According to r2SCAN with HSE06 band edges, Sr on In's site in bixbyite In2O3 in Ia-3 (site 8a at 0 0 0) has an unpaired-spin count for q = +2 of 1, an unpaired-spin count for q = 0 of 1 and an unpaired-spin count for q = -1 of 0.00.
According to r2SCAN, a (1 0 0) slab of Co3Ni in Pm-3m (CoNi-terminated, with 2 Co beneath and, on the other side, terminated by 2 Co, with CoNi beneath) has an average surface energy of the two slab faces of 2.51 J m-2 and a mean surface stress (f_xx + f_yy)/2 (tension positive) of 1.8 N/m.
At the r2SCAN with HSE06 band edges level, N on the O site in N12OP6Zn4 in I-43m (remark: further charges may be stable) shows an E(0/1−) - E_VBM of 0.99 eV and an E_CBM - E(0/1−) of 3.64 eV.
According to r2SCAN, the (110) surface of FeSnRuO6 in P42nm (ending in O (out of 3 O) over 2 O (out of 3 O) and Fe2Sn2Ru2O6) has a Δz of surface O (positive away from the slab center) of -0.06 Å.
At the HSE06 level, N on the O site neighboring interstitial Li in ZnO (zinc(II) oxide) (remark: shallow levels aren't counted) shows a min. stable charge state of 0 e.
At the r2SCAN level, a (1 1 0) slab of B6Co21Ga2 in Fm-3m (terminated by 5 Co, with 2 B beneath and, on the other side, Co7Ga2B2-terminated, with Co beneath) shows an average surface energy of the two slab faces of 2.49 J m-2 and a mean surface stress (f_xx + f_yy)/2 (tension positive) of 1.8 N/m.
According to r2SCAN with HSE06 band edges, Tm on the Na site in Li3NaO4Si in I41/a (remark: further charges may be stable) has a number of unpaired electrons outside 4f shells in charge state +2 of 0.00, a number of unpaired electrons outside 4f shells in charge state +1 of 1 and a number of unpaired electrons outside 4f shells in charge state 0 of 0.00.
According to HSE06, S on the N site neighboring S on the N site in GaN (gallium(III) nitride) has a M_tot (q = +2) of 0 μB.
At the r2SCAN with HSE06 band edges level, a missing Ag atom in delafossite silver indium oxide in R-3m (in equilibrium with the host's decomposition products) shows a formation energy E_f of the defect with charge 0 for a Fermi level at the top of the valence band of 2.45 eV and a formation energy E_f of the defect with charge -1 for a Fermi level at the top of the valence band of 2.54 eV.
At the r2SCAN+rVV10 level, a (1 1 0) slab of SrAs3 (strontium triarsenide) in C2/m (As-terminated, with Sr beneath) shows a Δz of surface As (positive away from the slab center) of -0.09 Å.
At the r2SCAN level, a (1 0 -1) slab of dolerophanite (copper(II) oxysulfate) (O-terminated, with O and Cu beneath) shows a theoretical surface bandgap E_g of 0.95 eV.
At the PBE0 level, Al on the Zr site neighboring Hf on the Zr site in monoclinic zirconium oxide in P21/c shows an E_b (energy released on pairing) for Al_Zr⁰ + Hf_Zr⁰ -> (Al_Zr-Hf_Zr)⁰ of 0.01 eV and an E_b (energy released on pairing) for Al_Zr¹⁻ + Hf_Zr⁰ -> (Al_Zr-Hf_Zr)¹⁻ of 0.01 eV.